DFT results

## ScCoGe (Pnma)
r2SCAN meta-GGA results
bulk modulus: 137 GPa